At the r2SCAN+rVV10 level, polar orthorhombic (Pca21) ZrO2 ((111) film, ε_xx = ε_yy = -1%) shows a density of 6.108 g/cm³ and an effective polar-mode frequency of 315 cm-1.
At the r2SCAN+rVV10 level, monoclinic P21/c Hf0.5Zr0.5O2 with 12.5% cation-site La doping and 3.12% of O sites vacant for charge compensation (-2% biaxial strain relative to the polar phase's (001) plane, lowest-energy orientation for this phase, one Hf14Zr14La4O62 SQS cell) shows a density of 7.892 g/cm³ and an effective polar-mode frequency of 323 cm-1.
According to r2SCAN+rVV10, tetragonal-phase ZrO2 (P42/nmc) with substitutional nitrogen on 6.25% of the anion sublattice and 3.12% of oxygen sites left empty as compensating vacancies (fully relaxed Zr32O58N4 supercell) has a density of 6.064 g/cm³ and an effective polar-mode frequency of 229 cm-1.
According to DFT-PBEsol, a random distribution of Al on the Ta sublattice of tantalum(III) nitride (TaN) (P-6m2) (Ta-site fraction 6%, overall site fraction 2.9/100) has a density of 14.6 g/cm³ and a (V − V_perfect)/V_perfect at equal number of lattice sites (uncertainty ≥ 0.5 pp) of -0.6 %.
According to r2SCAN+rVV10, polar orthorhombic (Pca21) Hf0.5Zr0.5O2 with Sc on 6.25% of the cation sites, compensating vacancies on 1.56% of the O sites and uncompensated vacancies on 3.12% of the O sites (stress-free, one quasi-random Hf15Zr15Sc2O61 cell) has a density of 7.946 g/cm³ and an effective polar-mode frequency of 311 cm-1.
According to DFT-PBEsol, a random distribution of Al on the Cu sublattice of copper (Cu) (Fm-3m) (N_defects/N_sites = 5.8/100) has a density of 8.90 g/cm³ and a (V − V_perfect)/V_perfect at equal number of lattice sites (uncertainty ≥ 0.5 pp) of 1.7 %.
According to r2SCAN+rVV10, HfO2 (polar orthorhombic Pca2₁) doped with In on 6.25% of the cation sublattice and charge-balanced by vacancies on 1.56% of O sites (no applied stress, one SQS realization with cell contents Hf30In2O63) has a density of 10.275 g/cm³ and an effective polar-mode frequency of 309 cm-1.
According to r2SCAN+rVV10, tetragonal (P42/nmc) ZrO2 with Ca on 3.12% of the cation sites and compensating vacancies on 1.56% of the O sites (clamped to the polar phase's (111) plane at 0% biaxial strain, in its own lowest orientation, one quasi-random Zr31CaO63 cell) has a density of 5.957 g/cm³ and an effective polar-mode frequency of 211 cm-1.
At the r2SCAN+rVV10 level, tetragonal (P42/nmc) ZrO2 with Ti on 12.5% of the cation sites (clamped to the polar phase's (001) plane at 0% biaxial strain, in its own lowest orientation, one quasi-random Zr28Ti4O64 cell) (remark: the tetragonal cell is distorted, and is tetragonal only on average) shows a density of 5.845 g/cm³ and an effective polar-mode frequency of 207 cm-1.
At the r2SCAN+rVV10 level, tetragonal (P42/nmc) Hf0.5Zr0.5O2 with Ca on 3.12% of the cation sites and compensating vacancies on 1.56% of the O sites (clamped to the polar phase's (111) plane at 0% biaxial strain, in its own lowest orientation, one quasi-random Zr16Hf15CaO63 cell) shows a density of 8.066 g/cm³ and an effective polar-mode frequency of 181 cm-1.
According to r2SCAN+rVV10, wurtzite AlN with Ca on 16.7% of the cation sites and Si on 16.7% of the cation sites ((0001) film at 0% biaxial strain, one quasi-random Al32Ca8Si8N48 cell) has a density of 3.237 g/cm³, an effective polar phonon frequency perpendicular to c of 593 cm-1 and an effective polar-mode frequency along the c-axis of 526 cm-1.
According to r2SCAN+rVV10, Ga-doped wurtzite Al0.67Sc0.33N with Ga on 50% of cation sites (no applied stress, one SQS realization with cell contents Ga24Sc16Al8N48) has a density of 4.709 g/cm³, an effective polar phonon frequency perpendicular to c of 557 cm-1 and an effective polar-mode frequency along the c-axis of 477 cm-1.
According to r2SCAN+rVV10, monoclinic P21/c Hf0.5Zr0.5O2 with 3.12% cation-site Ba doping and 1.56% of O sites vacant for charge compensation (-3% biaxial strain relative to the polar phase's (001) plane, lowest-energy orientation for this phase, one Zr16Hf15BaO63 SQS cell) has a density of 8.186 g/cm³ and an effective polar-mode frequency of 364 cm-1.
According to r2SCAN+rVV10, cation-codoped polar orthorhombic ZrO2 containing Sr (6.25% of cation sites) and Mo (6.25% of cation sites) (no applied stress, one SQS realization with cell contents Zr28Sr2Mo2O64) has a density of 5.941 g/cm³ and an effective polar-mode frequency of 268 cm-1.
At the DFT-PBEsol level, randomly placed Al vacancies in Al8Mo3 (C2/m) (6.1 per 100 lattice sites, or 8% of the Al sites) shows a density of 5.07 g/cm³ and a (V − V_perfect)/V_perfect at equal number of lattice sites (uncertainty ≥ 0.5 pp) of -2.4 %.
At the r2SCAN+rVV10 level, wurtzite AlN with a Sc cation site fraction of 25% and every dopant column along c fully occupied (fully relaxed Al36Sc12N48 supercell) shows a density of 3.365 g/cm³, an effective polar phonon frequency perpendicular to c of 628 cm-1 and an effective polar-mode frequency along the c-axis of 519 cm-1.
At the r2SCAN+rVV10 level, Hf0.5Zr0.5O2 (polar orthorhombic Pca2₁) doped with La on 6.25% of the cation sublattice and charge-balanced by vacancies on 1.56% of O sites ((001) thin film under 0% biaxial strain, one quasirandom Hf15Zr15La2O63 supercell) shows a density of 8.096 g/cm³ and an effective polar-mode frequency of 296 cm-1.
At the rev-vdW-DF2 level, solid Ir(C15H26P)(CO) (C15H26P has SMILES CCP(CC)CC[c-]1c(C)c(C)c(C)c1C) (molecular solid, space group: P21/c, formula units per primitive cell: 4) shows a density of 1.920 g/cm³ and a lattice parameter (unique axis) of 16.556 Å.
At the r2SCAN+rVV10 level, Hf0.5Zr0.5O2 (polar orthorhombic Pca2₁) doped with Y on 6.25% of the cation sublattice and charge-balanced by vacancies on 1.56% of O sites ((001) thin film under -3% biaxial strain, one quasirandom Hf15Zr15Y2O63 supercell) shows a density of 8.345 g/cm³ and an effective polar-mode frequency of 325 cm-1.
According to r2SCAN+rVV10, Pca2_1 Hf0.5Zr0.5O2:Ge with 6.25% Ge on the cation sublattice and 3.12% uncompensated O vacancies on the O sublattice (no applied stress, one SQS realization with cell contents Hf15Zr15Ge2O62) has a density of 7.989 g/cm³ and an effective polar-mode frequency of 287 cm-1.
According to r2SCAN+rVV10, polar orthorhombic (Pca21) HfO2 ((001) film, ε_xx = ε_yy = +3%) has a density of 10.112 g/cm³ and an effective polar-mode frequency of 273 cm-1.
According to r2SCAN+rVV10, ZrO2 in the tetragonal P42/nmc phase with 6.25% germanium substitution on the cation sublattice (+3% biaxial strain relative to the polar phase's (001) plane, lowest-energy orientation for this phase, one Zr30Ge2O64 SQS cell) (remark: the tetragonal cell is distorted, and is tetragonal only on average) has a density of 5.708 g/cm³ and an effective polar-mode frequency of 346 cm-1.
At the DFT-PBEsol level, atomic site-swapping disorder in moly disilicide (MoSi2) (I4/mmm) (long-range order parameter S = 0.76, with 1 fully ordered and 0 fully disordered) shows a density of 6.14 g/cm³ and a (V − V_perfect)/V_perfect at equal number of lattice sites (uncertainty ≥ 0.5 pp) of 3.4 %.
According to DFT-PBEsol, structurally amorphous PdSi (structure obtained by quenching the liquid) (remark: a learned potential made the glass) has a density of 7.52 g/cm³ and a volume change from the Pnma crystal with as many atoms (uncertain by 0.5 points or more) of 2.2 %.